Computed values

Q: What does r2SCAN+SOC give for InLuSe₂ (space group Cm)?
A: The enthalpy of formation is -1.43 eV per atom.

Task: estimate the r2SCAN+rVV10 result for InScZn (space group F-43m).
Answer: enthalpy of formation -0.42 eV per atom

Task: estimate the r²SCAN result for IrLuSi₃ (space group I4mm).
Answer: enthalpy of formation -0.74 eV per atom

Q: What does PBEsol give for In₂LiNaTe₄ (space group I-4)?
A: The enthalpy of formation is -0.54 eV per atom.

Q: What does r²SCAN give for TiVZr₂ (space group F-43m) (remark: doubtful)?
A: The enthalpy of formation is 0.10 eV per atom.

Task: estimate the r2SCAN-L result for Ge₂IrMg₄Pd (space group P-6m2).
Answer: enthalpy of formation -0.44 eV per atom

Q: What does revTPSS give for Cu₄InY (space group F-43m) (remark: doubtful: it includes the strain energy of another functional's geometry)?
A: The enthalpy of formation is -0.30 eV per atom.

Task: estimate the RPA@r2SCAN result for MgO₂Sr (space group I4₁/amd).
Answer: enthalpy of formation -2.83 eV per atom